DFT results

Task: estimate the r²SCAN with HSE06 band edges result for a P monovacancy (V_{P}) in HgP₂ (space group P4₃2₁2, tetragonal) (Wyck. 8b, frac. coords. 0.02 0.02 0.63) (remark: further charges may be stable).
Answer: zero-phonon transition energy for electron capture by the q = 0 defect 1.07 eV, lattice reorganization energy λ (e⁻ capture, initial q = 0) 0.22 eV, average vibrational quantum for electron capture by a centre of charge 0 21 meV, lower bound on the Huang–Rhys factor S for electron capture in charge state 0 10.7, configuration-coordinate crossing-point barrier for electron capture by the 0 charge state 0.81 eV and peak emission energy Eem for electron capture at charge 0 (if radiative) 0.85 eV

Q: What does HSE give for the MnTaO₄(011) surface (space group P2/c, monoclinic) (terminated by O over Mn, from the bulk band edges)?
A: The electron affinity χ is 4.50 eV.

Q: What does r²SCAN with HSE06 band edges give for a N monovacancy (V_{N}) in GaAl₇N₈ (space group Cm, monoclinic) (Wyck. 4b, frac. coords. 0.15 0.25 0.17)?
A: The no-phonon line energy for hole trapping by the defect in charge state 0 is 4.00 eV, the E_rel (h⁺ capture at q = 0) is 0.83 eV, the mean phonon energy ħω for hole capture at q = 0 is 63 meV, the lower limit on the Huang–Rhys factor for hole capture by a center of charge 0 is 13.1, the classical hole capture barrier from the configuration coordinate diagram (initial charge 0) is 3.05 eV and the photoluminescence peak energy for radiative recombination of a valence-band hole with the defect in charge state 0 is 3.18 eV.

Q: What does r²SCAN+rVV10 give for the In₅Bi₂Te(010) surface (space group Cm, monoclinic) (terminated by In₂Bi₂ over In₃Te)?
A: The vacuum work function is 4.18 eV.

Task: estimate the r²SCAN+rVV10 with HSE06 band edges result for a P monovacancy (V_{P}) in BaCaMgSbP (space group Cmc2₁, orthorhombic).
Answer: charge-state transition level (2+/+) referenced to the VBM 0.21 eV, charge-state transition level (2+/+) under the CBM 1.09 eV, charge-state transition level (+/0) referenced to the VBM 1.06 eV and charge-state transition level (+/0) under the CBM 0.23 eV

Task: estimate the r²SCAN+rVV10 with HSE06 band edges result for a Si-on-Al substitution (Si_{Al}) in Ga₃AlSb₄ (space group P4̄3m, cubic) (at the chemical potential limit most favorable to the defect).
Answer: defect formation enthalpy with the Fermi energy at midgap 0.71 eV

Task: estimate the r²SCAN with HSE06 band edges result for an Al-on-Zn substitution (Al_{Zn}) in ZrCuSiAs-type LaZnAsO (at the chemical potential limit most favorable to the defect).
Answer: formation energy in the +1 charge state with the Fermi level at the valence band maximum 0.51 eV and formation energy in the 0 charge state with the Fermi level at the valence band maximum 1.81 eV

Q: What does r²SCAN give for the BaAgSn₃(001) surface (space group I4mm, tetragonal) (terminated by Ag over 2 Sn)?
A: The vacuum work function is 4.17 eV.

Q: What does DD-RSH-CAM give for an O monovacancy (V_{O}) in cubic Sc₂O₃?
A: The charge-state transition level (−/2−) referenced to the VBM is 6.70 eV and the charge-state transition level (−/2−) under the CBM is 0.59 eV.

Q: What does r²SCAN give for the La₂CuAuAl₆(001) surface (space group P4mm, tetragonal) (terminated by Cu over 2 Al)?
A: The vacuum work function is 4.50 eV.

Task: estimate the r²SCAN with HSE06 band edges result for a La monovacancy (V_{La}) in La₄SiO₈ (space group Pnma, orthorhombic) (4c site (0.22, 0.25, 0.03), most favorable growth conditions for this defect).
Answer: formation energy in the +1 charge state with the Fermi level at the valence band maximum 3.55 eV, formation energy in the 0 charge state with the Fermi level at the valence band maximum 4.57 eV, formation energy in the -2 charge state with the Fermi level at the valence band maximum 7.49 eV and formation energy in the -3 charge state with the Fermi level at the valence band maximum 9.05 eV

Task: estimate the DD-RSH-CAM result for a Sm-on-Na substitution (Sm_{Na}) in Na₂CuH₃ (space group Cmce, orthorhombic) (Wyckoff site 8f, x = 0, y = 0.05, z = 0.15) (remark: 4f levels left out).
Answer: charge-state transition level (2+/+) referenced to the VBM 2.61 eV, charge-state transition level (2+/+) under the CBM 2.18 eV, charge-state transition level (+/0) referenced to the VBM 3.51 eV, charge-state transition level (+/0) under the CBM 1.29 eV, charge-state transition level (0/−) referenced to the VBM 3.92 eV and charge-state transition level (0/−) under the CBM 0.88 eV

Task: estimate the r²SCAN result for the KNaTeO₃·3H₂O(112̄0) surface (space group P31c, trigonal) (terminated by H (out of OH) over O₂H (out of O₃H), H and O, from the bulk band edges).
Answer: ionization energy 5.46 eV

Q: What does r²SCAN+rVV10 with HSE06 band edges give for Sb on As's site in CuAu-ordered Ga2SbAs (space group P-4m2) (in the growth that favours it most)?
A: The formation energy in the 0 charge state with the Fermi level at the valence band maximum is -0.04 eV.

Task: estimate the r²SCAN result for the HfNiCuIn(100) surface (space group F4̄3m, cubic) (terminated by NiCu over HfIn).
Answer: vacuum work function 4.44 eV

Task: estimate the r²SCAN+rVV10 with HSE06 band edges result for an O interstitial defect (Oᵢ) in α-GeTe (remark: further charges may be stable).
Answer: charge-state transition level (0/2−) referenced to the VBM 0.06 eV and charge-state transition level (0/2−) under the CBM 0.66 eV

Q: What does r²SCAN with HSE06 band edges give for a Se-on-P substitution (Se_{P}) in IrPTe (space group Pbca, orthorhombic) (remark: further charges may be stable)?
A: The charge-state transition level (+/0) referenced to the VBM is 1.50 eV and the charge-state transition level (+/0) under the CBM is 0.03 eV.

Task: estimate the HSE result for Si migration by the interstitial mechanism in BeO (space group P63mc) (wurtzite, charge +4) (remark: In r2SCAN another form that isn't compact lies up to 0.5 eV below the one that the barrier counts from).
Answer: migration energy barrier Em parallel to the (0 0 1) plane 2.44 eV

Q: What does r²SCAN with HSE06 band edges give for a Li-on-Cd substitution (Li_{Cd}) in Cu₂CdSnSe₂S₂ (space group Fmm2, orthorhombic) (at the chemical potential limit most favorable to the defect)?
A: The formation energy in the 0 charge state with the Fermi level at the valence band maximum is 0.62 eV and the formation energy in the -1 charge state with the Fermi level at the valence band maximum is 0.67 eV.

Task: estimate the r²SCAN result for the V₅SiC₂(001) surface (space group I4/mcm, tetragonal) (terminated by Si over 2 V and, on the other side, terminated by 2 V over VC₂).
Answer: average surface energy 3.28 J m⁻² and mean surface stress (fxx + fyy)/2 (tension positive) 1.8 N/m

Q: What does DD-RSH-CAM give for a F-on-Se substitution (F_{Se}) in Al₂Se₃ (space group Cc, monoclinic) (crystallographic site 4a located at 0.2, 0.09, 0.63)?
A: The charge-state transition level (+/−) referenced to the VBM is 2.27 eV and the charge-state transition level (+/−) under the CBM is 1.23 eV.

Q: What does r²SCAN+rVV10 with HSE06 band edges give for a S monovacancy (V_{S}) in SrLaAgSe₂S (space group Cmcm, orthorhombic) (remark: further charges may be stable)?
A: The zero-phonon transition energy for electron capture by the q = +2 defect is 1.52 eV, the lattice reorganization energy λ (e⁻ capture, initial q = +2) is 0.50 eV, the average vibrational quantum for electron capture by a centre of charge +2 is 14 meV, the lower bound on the Huang–Rhys factor S for electron capture in charge state +2 is 36.9, the configuration-coordinate crossing-point barrier for electron capture by the +2 charge state is 0.52 eV and the peak emission energy Eem for electron capture at charge +2 (if radiative) is 1.02 eV.

Q: What does r²SCAN give for the (110) surface of Sr3Pt4Al4 (space group I-43m) (ending in 2 Sr over Pt and, on the other side, ending in Pt over Al)?
A: The average surface energy is 1.14 J m⁻² and the mean surface stress (fxx + fyy)/2 (tension positive) is 0.5 N/m.

Task: estimate the HSE result for the (010) surface of NaBr·2H2O (space group P21/c) (ending in H over O, from the bulk band edges).
Answer: ionization energy 7.30 eV